Computed values

| crystal | symmetry | system | functional | remark | result |
|---|---|---|---|---|---|
| V_O near the a-HfO₂/a-InGa₃Zn₂O₈ interface | - | 0.7 Å into the amorphous InGa3Zn2O8 from interface 2, total charge +2, reaction: H in the O vacancy + H on a nearby anion → the vacancy + H2 | HSE06 | one path at one site in one model; the reactants have a lower arrangement; the start differs between HSE06 and r2SCAN; not checked against measurements | forward barrier 0.78 eV; reaction energy (final less initial state) 0.61 eV |
| polar orthorhombic (Pca21) Hf₀.₅Zr₀.₅O₂ with Si on 9.38% of the cation sites | - | fully relaxed, single Zr₁₅Hf₁₄Si₃O₆₄ SQS | LDA | not checked against measurements | lattice constant a 5.204 Å; lattice constant b 4.938 Å; lattice constant c 4.994 Å |
| gas-phase reaction MoF(OH)4 → Mo(OH)4 + F | - | - | r2SCAN-D4//PBE0-D3(BJ) | - | bond dissociation enthalpy at 298 K 477.4 kJ/mol |
| amorphous Al₂O₃ with 7.2 OH/nm² | - | MoCl5 adsorbed on a full inhibitor layer of benzenethiol (bound by PhSH + OH* → C6H5S* + H2O; 2.7 per nm²), less one molecule per cell,, supercell area of 1.11 nm² | r2SCAN+rVV10 | not checked against measurements; one patch of a glass that a learned potential made; the slab has a lower form | molecular adsorption energy (negative if bound) -1.69 eV |
| brookite TiO2 | - | stress-free, space group Pbca | r2SCAN+rVV10 | not checked against measurements; the brookite cell's phonons weren't tested | mean bond length of Ti 1.943 Å; effective coordination number of Ti 5.8 |
| Pca2₁ ZrO₂ with 6.25% Y on cation sites, compensated by vacancies on 1.56% of O sites | - | film orientation (111), biaxial strain 0%, one Zr₃₀Y₂O₆₃ SQS, switching path: uniform, via tetragonal | PBEsol | not checked against measurements | switching barrier 31.7 meV per formula unit; energy of the reversed state relative to the start, with the dopants left in place 13.0 meV per formula unit; spontaneous polarization (half the charge switched along c) 48.8 μC/cm² |
| amorphous In-Ga-Zn-O (In:Ga:Zn = 1:1:4) | - | O atom (bonded to 2 In and 2 Zn; 3.05 Å from the defect) at an O vacancy (charge +2; the missing O was bonded to 1 In, 1 Ga and 1 Zn; nearest metals In at 2.2 Å, Zn at 2.3 Å, Ga at 2.8 Å, Zn at 3.1 Å and Zn at 3.4 Å) | LAK on r2SCAN geometries | such values missed their lab check; a learned potential made the glass | quadrupole coupling C_Q of ¹⁷O 2.12 MHz |
| hydroxylated (0001) surface of α-quartz SiO₂ with 9.7 geminal Si-OH groups per nm² | - | etch step (*O)2SiF2 + H2S(g) → (*O)SiF2(SH) + *OH (H2S breaking the Si-O back bond), in-plane cell area of 1.44 nm² | HSE06-D3(BJ)//r2SCAN+rVV10 | - | calculated gap of the thin slab with its surface states (before the step) 7.41 eV; highest occupied level of the slab (before the step, relative to vacuum) -9.11 eV; lowest unoccupied level of the slab (before the step, relative to vacuum) -1.70 eV; calculated gap of the thin slab with its surface states (at the transition state) 7.19 eV; calculated gap of the thin slab with its surface states (with the products adsorbed) 6.59 eV |
| hexagonal MgNi₆Ge₆ | P6/mmm, No. 191 | r2SCAN-relaxed structure | HSE06 | - | product ρλ of resistivity and mean free path (constant mean free path, along a) 18.8 ×10⁻¹⁶ Ω m²; product ρλ of resistivity and mean free path (constant mean free path, along c) 8.30 ×10⁻¹⁶ Ω m²; product ρλ of resistivity and mean free path (constant mean free path, from the conductivity's mean over directions) 13.2 ×10⁻¹⁶ Ω m² |
| ZnTe | F-43m | Cd on Zn's site, neutral | HSE06 (partly with r2SCAN force constants) + T-matrix and Boltzmann transport | the same calculation in r2SCAN missed its lab check; a lower structure may have been missed; this charge state may not be the stable one | lattice thermal conductivity at 300 K (1e17 defects/cm³) 17.9 W/(m K); lattice thermal conductivity at 300 K (1e18 defects/cm³) 17.9 W/(m K); lattice thermal conductivity at 300 K (1e19 defects/cm³) 17.5 W/(m K); lattice thermal conductivity at 300 K (1e20 defects/cm³) 14.8 W/(m K); lattice thermal conductivity at 300 K (1e21 defects/cm³) 8.34 W/(m K) |
| MoI₃* → MoI₂* + I* on Mo(321) | - | - | harmonic transition-state theory on RPBE//rev-vdW-DF2 | a bond is so stretched that an adsorbate may be little more than its pieces | log10 of the forward rate constant in s⁻¹ (200 °C) 11.7; log10 of the forward rate constant in s⁻¹ (300 °C) 11.8; log10 of the forward rate constant in s⁻¹ (400 °C) 11.8 |
| hexagonal Ru | P6₃/mmc, No. 194 | substitutional Sb impurity (Sb_Ru) | r2SCAN + defect scattering theory | - | residual resistivity in the dilute limit (averaged over directions) 8.34 μΩ cm per at.%; residual resistivity in the dilute limit (along a) 8.92 μΩ cm per at.%; residual resistivity in the dilute limit (along c) 7.19 μΩ cm per at.% |
| HfO₂ in the polar orthorhombic phase (space group Pca2_1, No. 29) with uncompensated V_O on 3.12% of O sites | - | (111) film at -2% biaxial strain, Hf32O62 cell, uniform polarization reversal with the polar and spacer layers swapping roles | PBEsol | the same calculation in r2SCAN+rVV10 missed its lab check; real films switch at far lower fields | intrinsic coercive field from the path's steepest slope (forward) 15.2 MV/cm; intrinsic coercive field from the path's steepest slope (backward) 11.3 MV/cm |
| bare Co(0001) | - | (benzene)(1,3-cyclohexadiene)ruthenium adsorbed, 0.84 nm² cell | RPBE//r2SCAN+rVV10 | not checked against measurements; crowded by its periodic images; the adsorbed molecule has a nearly broken bond | molecular adsorption energy (negative if bound) 0.65 eV |
| unsupported (111) nanosheet comprising 5 cationic layers of m-HfO₂ (P21/c) | - | p(2×1) cell, clean slab | r2SCAN+rVV10 | this method missed its lab check | change from the bulk in the spacing between cation layers 1 and 2 (counted from the surface, mean of both faces) -0.3 %; change from the bulk in the spacing between cation layers 2 and 3 (counted from the surface, mean of both faces) 0.2 % |
| gaseous RuCl2 | - | - | PBE0-D3(BJ) | spin-orbit coupling is treated only roughly | dipole moment 0.00 D; HOMO energy -7.98 eV; calculated HOMO-LUMO gap 3.83 eV; zero-point energy 5.5 kJ/mol; standard entropy at 298 K 291 J/(mol K); harmonic wavenumber of the strongest infrared band 426 cm-1 |
| a-InGaZnO₄ at a low density of 5.53 g/cm³ | - | Zn atom (bonded to 4 O at 1.91 to 2.12 Å), sample 3, generated by quenching, no defect introduced | LAK on r2SCAN geometries | such values missed their lab check; a learned potential made the glass | quadrupole coupling C_Q of ⁶⁷Zn 23.3 MHz |
| Pca2₁ ZrO₂ with 3.12% Ba on cation sites, compensated by vacancies on 1.56% of O sites | - | (111) film under 0% biaxial strain, one quasirandom Zr₃₁BaO₆₃ supercell, lowest of the unconstrained polarization-reversal paths found, 32 f.u. reversed | r2SCAN+rVV10 | - | volume per cation site (at the transition state) 34.52 Å³; calculated band gap (at the transition state) 4.21 eV |
| gaseous YCl2(NEtMe)⁻ | - | doublet, anion of: dichloro(ethylmethylamido)yttrium | ωB97X-D3(BJ) | - | Y-Cl distance (center to ligand) 2.529 Å; Y-N distance 2.161 Å; Cl-Y-Cl angle 113 degrees; smallest Cl-Y-N angle 109 degrees; largest Cl-Y-N angle 114 degrees |
| cubic Si | Fd3̄m, No. 227 | Ga solute atom at an Si lattice site, coherent TB on (111),, net charge -1 e | r2SCAN (VASP) | not checked against measurements | segregation energy (on the site nearest the fault plane, negative if bound) -0.024 eV |
| gaseous SeHEt⁺ | - | doublet, cation of: ethylhydridoselenium | ωB97X-D3(BJ) | - | Se-H distance (center to ligand) 1.476 Å; Se-C distance (center to ligand) 1.936 Å; C-Se-H angle 97 degrees |
| beta-Ga2O3 | C2/m | Sb on Ga's site, charge +2, on the Ga site with 6 O at 1.94 to 2.07 Å, atom: O with 3 Ga at 1.93 to 2.19 Å and 1 Sb at 2.02 Å, 2.0 Å from the defect | HSE06 ΔSCF on r2SCAN geometries | such values missed their lab check | core-level O 1s binding-energy shift (relative to the same site in the perfect crystal) 1.43 eV; core-level O 1s binding-energy shift (relative to the mean over O's sites in the perfect crystal) 1.53 eV |
| 180° DW on (213̄0) in wurtzite-type CuBr | - | an IDB* broken by a kink at every 2.5 cells, which steps forward by shifting these kinks along, with both directions across the polar axis strained by +3% | r2SCAN+rVV10 | not checked against measurements | wall energy 18 mJ/m²; barrier for the whole wall to move one step 28.7 mJ/m²; field that removes the barrier for the whole wall to move at 0 K 23 MV/cm; change in polarization across the wall 53.6 μC/cm² |
| Pca2₁ ZrO₂ with 3.12% Mg on cation sites, compensated by vacancies on 1.56% of O sites | - | in-plane lattice fixed to the polar phase's (111) plane at -2% biaxial strain, most stable orientation of this phase, one Zr₃₁MgO₆₃ special quasirandom structure | r2SCAN | not checked against measurements | energy relative to the polar Pca21 film 0.0 meV per formula unit |